Compound & Symmetry & System & Functional & Result \\
\hline
K$_{2}$PdSi$_{5}$S$_{12}$ & P4/mbm & P incorporated on the S sublattice (P$_{S}$) & the study of a defect (r2SCAN, along one configuration coordinate) & total Huang-Rhys (HR) factor of the defect centre 6.3 \\
SrO3 & Aea2 & Rb on Sr's site & the study of a defect (r2SCAN, along one configuration coordinate) & total Huang-Rhys (HR) factor of the defect centre 13.5; acceptor emission bandwidth at RT 0.79 eV \\
K3Ca12Bi4Se3Br9 & R32 & Na on Ca's site & the study of a defect (r2SCAN, along one configuration coordinate) & total Huang-Rhys (HR) factor of the defect centre 18.6; acceptor emission bandwidth at RT 0.37 eV \\
Cu$_{3}$AsS$_{4}$ & I$\bar{4}$2m & Ni incorporated on the Cu sublattice (Ni$_{Cu}$) & the study of a defect (r2SCAN, along one configuration coordinate) & total Huang-Rhys (HR) factor of the defect centre 3.4; acceptor emission bandwidth at RT 0.16 eV \\
CdBe3Se4 & I-42m & As on Se's site & the study of a defect (r2SCAN+rVV10, along one configuration coordinate) & total Huang-Rhys (HR) factor of the defect centre 8.9; acceptor emission bandwidth at RT 0.36 eV \\
Li4MgZn2S5 & P-4m2 & P on S's site & the study of a defect (r2SCAN, along one configuration coordinate) & total Huang-Rhys (HR) factor of the defect centre 15.0 \\
C$_{12}$F$_{10}$ & Fdd2 & B incorporated on the C sublattice (B$_{C}$) & the study of a defect (r2SCAN+rVV10, along one configuration coordinate) & total Huang-Rhys (HR) factor of the defect centre 2.0; acceptor emission bandwidth at RT 0.48 eV \\
ordered SiTe$_{1.25}$Se$_{0.75}$ & I$\bar{4}$c2 & Sb incorporated on the Te sublattice (Sb$_{Te}$) & the study of a defect (r2SCAN, along one configuration coordinate) & total Huang-Rhys (HR) factor of the defect centre 4.3; acceptor emission bandwidth at RT 0.24 eV \\
Al$_{5}$As$_{3}$S$_{3}$ & Pc & Ge incorporated on the As sublattice (Ge$_{As}$) & the study of a defect (r2SCAN+rVV10, along one configuration coordinate) & total Huang-Rhys (HR) factor of the defect centre 6.2; acceptor emission bandwidth at RT 0.29 eV \\
MgGa$_{2}$SnAs$_{4}$ & I$\bar{4}$2m & Ge incorporated on the As sublattice (Ge$_{As}$) & the study of a defect (r2SCAN+rVV10, along one configuration coordinate) & total Huang-Rhys (HR) factor of the defect centre 12.5; acceptor emission bandwidth at RT 0.29 eV \\
Na$_{2}$Li$_{2}$Zn$_{3}$S$_{5}$ & R3m & P incorporated on the S sublattice (P$_{S}$) & the study of a defect (r2SCAN, along one configuration coordinate) & total Huang-Rhys (HR) factor of the defect centre 14.2 \\
ordered Mg$_{0.5}$Cd$_{0.5}$BeS$_{2}$ & C222$_{1}$ & P incorporated on the S sublattice (P$_{S}$) & the study of a defect (r2SCAN, along one configuration coordinate) & total Huang-Rhys (HR) factor of the defect centre 10.1; acceptor emission bandwidth at RT 0.42 eV \\